Calculated properties

Formula & Space group & System & Method & Remark & Surface energy [J/m2] \\
\hline
Li2Rh3Sn & P-3m1 & (01-12) surface & r2SCAN+rVV10 & - & 1.74 \\
La2Tm3Ru2 & C2/c & (10-1) surface & r2SCAN & - & 1.01 \\
KXe34F & P-6m2 & (0001) surface & r2SCAN+rVV10 & - & 0.07 \\
Ge$_4$Se$_{14}$Y$_5$(001) & P1, #1 & - & r2SCAN+rVV10 & - & 0.57 \\
stannite-type silver zinc tin sulfide(001) & - & - & r2SCAN & - & 0.38 \\
lead copper ruthenium oxide (Pb$_3$CuRu$_4$O$_{14}$) & R$\bar{3}$m, #166 & (10$\bar{1}$1) facet & r2SCAN & - & 0.98 \\
Tl2WO4 & C2/m & (10-1) surface & r2SCAN+rVV10 & - & 0.27 \\
Th-Zr-Bi compound ThZrBi & I4/mmm, #139 & (110) facet & r2SCAN+rVV10 & - & 1.44 \\
Sc3As2S & Immm & (010) surface & r2SCAN+rVV10 & - & 0.88 \\
V-Co-Ni compound VCoNi$_2$ & Cmcm, #63 & (110) facet & r2SCAN & - & 2.62 \\
yttrium zirconium nitride (Y$_5$ZrN$_6$) & P6$_3$/mmc, #194 & (11$\bar{2}$2) facet & r2SCAN & - & 2.13 \\
LaSc3Se6 & P21/m & (10-1) surface & r2SCAN & - & 0.60 \\
hcp Xe & P63/mmc & (20-23) surface & r2SCAN+rVV10 & - & 0.07 \\
HfLa$_2$Mg$_2$O$_{12}$WZn$_2$(120) & P2/c, #13 & - & r2SCAN & - & 1.29 \\
CuGe$_6$Te$_7$(01$\bar{1}$2) & R3, #146 & - & r2SCAN+rVV10 & - & 0.41 \\
B4AsP3 & P3m1 & (11-21) surface & r2SCAN+rVV10 & may be polar & 1.97 \\
Ni-Ag-Al compound NiAg$_6$Al$_2$ & I4/mmm, #139 & (001) facet, no spin & r2SCAN & - & 0.95 \\
AgAuSc2O4 & Pbcm & (100) surface & r2SCAN+rVV10 & - & 1.32 \\
Cd$_{30}$S$_{10}$Se$_{22}$Sn(010) & Cm, #8 & - & r2SCAN+rVV10 & - & 0.51 \\
ordered IrTe$_{1.5}$Se$_{1.5}$(001) & P2$_1$, #4 & - & r2SCAN+rVV10 & may be polar & 0.73 \\
1T-silicon ditelluride(10$\bar{1}$1) & - & - & r2SCAN+D4 & - & 0.18 \\
ordered Ga$_{1.5}$Al$_{0.5}$O$_3$(100) & P2$_1$/m, #11 & - & r2SCAN & - & 0.64 \\
hafnium titanium oxide (HfTi$_2$O$_6$) & C2/m, #12 & (11$\bar{2}$) facet & r2SCAN+rVV10 & perhaps lowered by a distortion & 1.22 \\
CuI$_2$LaO(10$\bar{3}$) & P2$_1$/m, #11 & - & r2SCAN & - & 0.34 \\
Cs4Li4CrMo3O16 & P-43m & (100) surface, no spin & r2SCAN+rVV10 & - & 0.42 \\
Nb3Mo2Ge3C & P63/mcm & (11-22) surface & r2SCAN & - & 1.94 \\
V2MoRu & Fm-3m & (311) surface & r2SCAN+rVV10 & - & 3.71 \\
Ir$_3$P$_2$SiZr$_3$(21$\bar{3}$1) & P$\bar{6}$2m, #189 & - & PBEsol & - & 2.10 \\
chalcopyrite ZnSnAs2 & I-42d & (001) surface & r2SCAN+rVV10 & - & 0.88 \\
Th-Ag-In compound Th$_5$AgIn$_2$ & I4/mcm, #140 & (001) facet & r2SCAN & - & 1.02 \\
Li2SrSiO4 & Ama2 & (011) surface & r2SCAN & - & 1.09 \\
TaPd3 & P63/mmc & (0001) surface & r2SCAN & - & 1.83 \\